Calculated properties

At the r²SCAN level, GeTi2C2Sn (I-4m2) (on the lattice of GeSi2C2Sn) shows a computed bandgap of 0.00 eV.
According to PBEsol+DMFT, Ta5Fe4Cu (P4/mmm, No. 123) has a largest paramagnetic-state d-shell local moment at long times of 0.855 μ_B, a largest instantaneous d-shell magnetic moment of 1.854 μ_B and a ratio of the quasiparticle effective mass to the band mass of 2.138.
At the HSE06 level, LiAlSiS4 (I-4, No. 82) shows a computed bandgap of 4.56 eV.
At the WC level, Ba2Mg5Si3 (P4mm) shows a mean atomic volume of 25.0 Å^3/atom.
At the optPBE-vdW level, Sn3Zn2Te5 (R-3m) (on the lattice of Pb3Zn2Te5) shows a computed bandgap of 0.00 eV.
According to r²SCAN+D3(BJ), TiVSn2S8 (P-3m1, No. 164) (-3.6% biaxial strain in the (0001) plane, other dimensions held) has a computed bandgap of 0.00 eV.
At the HSE06 level, MoPd3 (Pm-3m) shows a mean density of states in a window of roughly ±0.4 eV centred on EF of 0.509 states/eV per atom and a largest on-site spin moment of 2.206 μ_B.
According to GGA-PBEsol, CsBaBi (P4/nmm, No. 129) (at 3 GPa) (remark: doubtful) has an electron effective mass of 0.91 m_0.
According to r²SCAN, NaAg2AlH6 (Fm-3m, No. 225) has a heat of formation of 0.34 eV atom⁻¹.
At the HISS+SOC level, Hf2Zr2C3O (R-3m, No. 166) (at 15 GPa) shows a computed bandgap of 0.00 eV.
According to rev-vdW-DF2, PtNb2S6 (C2/m) (at 3 GPa) has a mean density of states in a window of roughly ±0.2 eV centred on EF of 0.160 states/eV per atom.
According to GGA-PBEsol, Ca2N2S (C2/c) (at 8 GPa) has a mean atomic volume of 15.1 Å^3/atom.
According to r²SCAN, rubidium cobalt fluoride (P4/mmm, No. 123) (on the lattice of KCoF3) has a computed bandgap of 0.00 eV.
At the RPA@r²SCAN level, TiRu3CN3 (P3m1, No. 156) shows a heat of formation of 0.15 eV atom⁻¹.
According to r²SCAN, FeCoNi (Pnma) has a heat of formation of 0.00 eV atom⁻¹.
According to LC-ωPBE, diamond cubic Si (Fd-3m) has an optical absorption threshold at 10 per micron of 7.987 eV, a R(589 nm) of 18.29 %, an index of refraction n for 589 nm light of 2.494, an extinction coefficient k at 589 nm of 0.000, an index of refraction n for 193 nm light of 3.174 and an extinction coefficient k at 193 nm of 0.000. Measurements on Si (Fd-3m) find a refractive index of 3.42 (at 4000 nm).